Calculated properties

Ba5H2O2I4 (P-4) by r2SCAN+rVV10 → computed smallest direct gap 2.78 eV
Rb6HgS4 (P63mc) by HSE06 → computed smallest direct gap 2.55 eV, computed E_g (with SOC) 2.52 eV